Calculated properties

[HSE06 hybrid DFT] Ca3Zn3Bi2SbH3 in R3: theoretical band gap = 1.26 eV
[SevenNet-l3i5 (machine-learned potential)] SrCa2As2 in P-3m1 (remark: without LO-TO splitting): highest zone-center phonon frequency = 197 cm⁻¹
[DFT (PBEsol)] ScWN3 in Ama2, on the lattice of YWN3 (remark: doubtful): mean electronic relative permittivity = 8.183, long-wavelength refractive index (mean over directions) = 2.861
[r2SCAN+D3(BJ)] Au2SnGeTe4 in Fmm2: density of states within about 0.2 eV of the Fermi level = 0.129 states/eV per atom